First-principles data

| crystal | space group | case | theory | substitution energy [eV] |
|---|---|---|---|---|
| LaCuIn | P31m, trigonal | point defect Mg_In, on 1 of 9 sublattice sites | PET-MAD-S 1.6 (machine-learned potential) | 0.70 |